First-principles data

- Pt2Al3 in P-3m1, free-standing 0.49 nm diameter [2-1-10] nanowire, 5 atoms per repeat, as Al3Pt2, 300 K, current along the wire: r²SCAN (remark: not checked against measurements; partly reconstructed from the ideal cut) ballistic conductance (Fermi level shifted by -0.2 eV) 3.00 G₀, ballistic conductance (Fermi level shifted by -0.1 eV) 3.00 G₀, ballistic conductance (Fermi level shifted by +0.1 eV) 3.00 G₀, ballistic conductance (Fermi level shifted by +0.2 eV) 2.97 G₀
- Ga-substituted polar orthorhombic ZrO2 with Ga on 6.25% of cation sites and 1.56% of the O sites vacant to compensate it, Zr30Ga2O63 SQS (one configuration), (001) film strained biaxially by +3%, collective polarization reversal, anions crossing the cation planes, Pbcm-mediated: LDA (remark: not checked against measurements; the polar phase is strongly distorted) switching barrier 139.9 meV per formula unit, energy of the reversed state relative to the start, with the dopants left in place 7.3 meV per formula unit, spontaneous polarization (half the charge switched along c) 73.4 μC/cm²
- Y-substituted polar orthorhombic ZrO2 with Y on 12.5% of cation sites and 3.12% of the O sites vacant to compensate it, in-plane cell vectors of the polar phase's (001) plane scaled by +2% biaxial strain, own orientation of lowest energy, one special quasi-random Zr28Y4O62 cell: HSE06 on r²SCAN+rVV10 geometries (remark: not checked against measurements; a more distorted form of the stress-free polar phase is lower) highest filled level relative to the polar Pca21 film's (aligned at the anions) -0.02 eV, lowest empty level relative to the polar Pca21 film's (aligned at the anions) 0.04 eV
- bilayer of GaSe-type GaInS2 (S-Ga-In-S from the bottom) on HfSe2 in AbC AccA stacking, stacking listed bottom to top, anions in uppercase, layers strained to a common in-plane lattice constant: rev-vdW-DF2 (remark: not checked against measurements; sensitive to the choice of valence shells) interlayer spacing between the facing atomic planes 3.079 Å
- Ta2N in P-3m1, freestanding 0.71-nm-thick (10-10)-oriented thin film, 8 atomic planes, both surfaces truncated at the Ta plane 0.89 Å above the next Ta plane, current in the [1-210] direction at 300 K: r²SCAN (remark: not checked against measurements; magnetic here, unlike the bulk, perhaps spuriously; functionals differ widely on its moments) ballistic conductance per width 6.26 G₀/nm, ballistic conductance per cross-sectional area 0.683 ×10¹⁵ S/m², ratio to the bulk's ballistic conductance per area 0.972, ratio to the bulk's conductivity (at the same constant relaxation time) 0.534, share of the ballistic conductance in the majority spin channel 37 %
- reactant complex of the gas-phase abstraction Ti(N(CH3)2)2Cl2 + NH2 → Ti(CH3NCH2)(N(CH3)2)Cl2 + NH3, in the doublet electronic state: PW6B95-D3(BJ)//ωB97X-D3(BJ) (remark: not checked against measurements) enthalpy at 298 K relative to the separated reactants -47.8 kJ/mol
- tetragonal Al:ZrO2 (space group P42/nmc) with 6.25% Al on the cation sublattice, 1.56% compensating vacancies on the O sublattice and sequential dopant filling of adjacent cation layers perpendicular to the polar phase's c axis, no external stress, supercell composition Zr30Al2O63: HSE06 (remark: not checked against measurements) computed band gap (counting any defect levels) 5.5 eV
- aqueous-phase scission of the gallium–nitrogen bond in GaCl2(H2O)-NHGa(OH)2(H2O) (a molecular model for GaN) by the OH⁻ ion, hydrolysis in 1 M etchant with 3 extra explicit solvent waters: PBE0-D3(BJ)/SMD//B3LYP-D4 (remark: this method missed its lab check; includes the metal's uptake of water; the metal may hold too few waters; forms with a further bridge, which can be much lower, were left out) Gibbs energy of the reactant complex relative to the separated reactants (25 °C) -57.2 kJ/mol, Gibbs energy of the transition state relative to the separated reactants (Ga-N breaks, 25 °C) 6.3 kJ/mol, Gibbs energy of the product complex relative to the separated reactants (25 °C) -65.9 kJ/mol
- zinc-blende-type AlN alloyed with Be and Sn at cation fractions of 12.5% and 12.5%, respectively, σ = 0, single SQS configuration, Al36Be6Sn6N48: r²SCAN+rVV10 volume per cation site 21.17 Å³
- fluorinated rutile TiO2(110) (5.2 terminal F/nm², 5.2 bridging F/nm²), etch step *TiF + HCl(g) → *TiF-Cl + H (on 1 O) (HCl splitting its H-Cl bond), 1.15 nm² surface cell: transition-state theory on HSE06-D3(BJ)//r²SCAN+rVV10 (remark: not checked against measurements; sensitive to the slab's thickness; the surface is metastable, as it has a lower form) log10 of the rate of crossing the barrier in s⁻¹ (from the gas at 1 Torr, per free site, 25 °C) -22.9, log10 of the rate of crossing the barrier in s⁻¹ (from the gas at 1 Torr, per free site, 250 °C) -12.1, log10 of the rate of crossing the barrier in s⁻¹ (from the gas at 1 Torr, per free site, 600 °C) -6.3, log10 of the rate constant of crossing the barrier in s⁻¹ (from the adsorbed state, 25 °C) -17.7, log10 of the rate constant of crossing the barrier in s⁻¹ (from the adsorbed state, 250 °C) -5.4
- fifth transition state in the aqueous cleavage of the Si-O bond of SiF3-OHf(OH)3 (a cluster model of a silicate of Hf) by water (helped by H3PO4), 3 further explicit waters, etchant at 1 mol/L, associative path; at this point: Si-O breaks: ωB97M-V/SMD//B3LYP-D4 Si-O Wiberg bond order (bond to the leaving group) 0.15, intrinsic atomic orbital charge on the central Si 1.98 e, intrinsic atomic orbital charge on the leaving O -0.82 e
- amorphous In-Ga-O with In:Ga = 2:1, O atom (bonded to 4 In at 2.08 to 2.32 Å), pristine, quenched model 3: r²SCAN with semicore states (remark: such values missed their lab check; a learned potential made the glass) quadrupole coupling C_Q of ¹⁷O -0.63 MHz
- ScF3(100) surface at a six-coordinate site, reaction Sc* + PMe3(g) → Sc(PMe3)* at a top Sc atom (originally bonded to 6 F), 1.62 nm² surface cell: RPBE//r²SCAN+rVV10 (remark: not checked against measurements; a state may be metastable) reaction energy of the ligand's uptake -0.46 eV
- B1-phase GaN with Ca occupying 4.17% and Ge occupying 4.17% of cation sites, σ = 0, single SQS configuration, Ga44Ca2Ge2N48: r²SCAN+rVV10 effective coordination number of Ga 5.9, mean bond length of Ga 2.109 Å, effective coordination number of Ge 6.0, mean bond length of Ge 2.043 Å, effective coordination number of Ca 6.0, mean bond length of Ca 2.291 Å
- O vacancy near the interface of ZrO2/SiO2 on the (001) surface of Si, a-ZrO2 region, 3.7 Å from interface 3 (second interface of SiO2 with ZrO2), 3-fold coordinated to Zr: HSE06 (remark: one site in one model; a metastable level; this method missed its lab check) vertical level above valence band of Si (charge +1 to 0) 1.36 eV, relaxation energy after the vertical transition (charge +1 to 0) 0.79 eV, mass-weighted displacement ΔQ between the charge states (+1/0) 3.1 amu^½ Å
- Ga2O3 with an amorphous structure, Ga atom (bonded to 5 O; 3.21 Å from the defect) at an O vacancy holding one H (charge +1; as H on metal; the missing O was bonded to 3 Ga; nearest metals Ga at 1.8 Å, Ga at 2.1 Å, Ga at 2.4 Å, Ga at 3.2 Å and Ga at 3.5 Å): LAK on r²SCAN geometries (remark: such values missed their lab check; a learned potential made the glass) quadrupole coupling C_Q of ⁷¹Ga -15.3 MHz
- clean α-Al2O3(0001) surface, F atom (bonded to Al of the surface; F-surface Al 1.64 Å) of the adsorbed product of the step WF5* → WF4* + F* (earlier: WF6 dissociates at its bond to F), surface concentration Γ = 0.73 nm⁻²: r²SCAN on r²SCAN+rVV10 geometries (remark: the product may have lower forms) Bader charge of F (ground state) -0.85 e, Bader charge of F (with the core hole, counting its charge) 0.02 e, adsorbate's gain of Bader electrons with the core hole (which overstates the charge transfer) 0.15
- SiH3SiH2SiH2(ads) → SiH2SiH2(ads) + SiH3(ads) on ScSi(010) (Sc/Si termination, cell axes c < a < b): harmonic transition-state theory on RPBE//rev-vdW-DF2 (remark: an adsorbate has partly split) log10 of the forward rate constant in s⁻¹ (200 °C) 8.5, log10 of the forward rate constant in s⁻¹ (300 °C) 9.2, log10 of the forward rate constant in s⁻¹ (400 °C) 9.7
- fluorinated wurtzite ZnO(10-10), with 11.9 F per nm², ligand transfer F* + CF3COOH → CF3COO* + HF, which hands CF3COO to a top Zn atom (originally bonded to 4 F and 1 O), 1.34 nm² cell: transition-state theory on HSE06-D3(BJ)//r²SCAN+rVV10 (remark: r2SCAN+rVV10 missed its lab check on barriers; a lower path may exist; the barrier may be largely the molecule's release from another site; the products lie above the transition state; the saddle may be that of another motion; the surface is metastable, as it has a lower form) log10 of the rate of crossing the barrier in s⁻¹ (from the gas at 1 Torr, per free site, 150 °C) 2.3, log10 of the rate of crossing the barrier in s⁻¹ (from the gas at 1 Torr, per free site, 250 °C) 1.8, log10 of the rate of crossing the barrier in s⁻¹ (from the gas at 1 Torr, per free site, 350 °C) 1.4, log10 of the rate constant of crossing the barrier in s⁻¹ (from the adsorbed state, 150 °C) 5.4, log10 of the rate constant of crossing the barrier in s⁻¹ (from the adsorbed state, 250 °C) 6.8, log10 of the rate constant of crossing the barrier in s⁻¹ (from the adsorbed state, 350 °C) 7.7
- Mo in Im-3m, pair of substitutional Ti and S atoms on the Mo sublattice, supercell, N_sites = 108: r²SCAN (remark: this method missed its lab check on indium's pairs in Cu and Ag) binding energy (of the most stable configuration found, positive if they attract) 0.092 eV
- H interstitial in amorphous SnO2, independent structural model 6 with 156 atoms: DD-PBE0 + transition-state theory with r²SCAN prefactors (remark: a learned potential made the glass; the activation energy is too high, to judge by measurements on In-Ga-Zn oxides) log10 of the defect's diffusivity in cm²/s (charge +1, at 100 °C) -19.5, log10 of the defect's diffusivity in cm²/s (charge +1, at 200 °C) -15.7, log10 of the defect's diffusivity in cm²/s (charge +1, at 300 °C) -13.3, log10 of the defect's diffusivity in cm²/s (charge +1, at 400 °C) -11.7
- Ge substituting for Al at the (101)[010] symmetric tilt grain boundary in θ-CuAl2, substituting on the most open Al site, one solute atom per 0.92 nm²: r²SCAN (remark: not checked against measurements; a lower structure of the clean boundary exists) segregation energy from a substitutional site in bulk CuAl2 (negative if bound) 0.05 eV
- clean Ge(001)-2×1, reaction GeH4(g) → GeH3* + H* (dissociative adsorption; GeH3 goes to the B atom and H to the Ge atom) at the two atoms of one dimer (bare Ge and bare B), 2.56 nm² cell: rev-vdW-DF2//r²SCAN+rVV10 (remark: r2SCAN+rVV10 missed its lab check on barriers; a barrierless path may exist; one fragment hasn't reached its own site; the saddle may be that of another motion) activation barrier (from the adsorbed state) 0.18 eV, transition-state energy (relative to the separated reactants) -0.12 eV, overall barrier (largest rise from any state to a later one) 0.18 eV
- Rh(100) slab, initially bare, with I surface coverage of 10.5 atoms per square nanometre, 1.15 nm² surface cell: r²SCAN+rVV10 (remark: a rebuilt layer, which a real surface needn't reach; from a provisional projection; its electronic state is in doubt; r2SCAN+rVV10's magnetism here may be an artefact) mean ICOHP of the intact back bonds to Rh before the modification (surface Rh bonded to 2 I of the added atoms) -1.33 eV, mean ICOHP of the intact back bonds to Rh after the modification (surface Rh bonded to 2 I of the added atoms) -1.22 eV